{"compound": "Ti8Pb3Ge", "space_group": "Imm2", "method": "r²SCAN", "ΔEf [eV/atom]": -0.23}
{"compound": "CsRbIn2I6", "space_group": "Cm", "method": "r²SCAN", "VRH shear modulus G [GPa]": 1.73, "Hill Young's modulus EH [GPa]": 4.54, "VRH Poisson's ratio": 0.309, "longitudinal wave speed cL in a polycrystal [km s⁻¹]": 1.305, "transverse wave speed cT in a polycrystalline solid [km s⁻¹]": 0.686}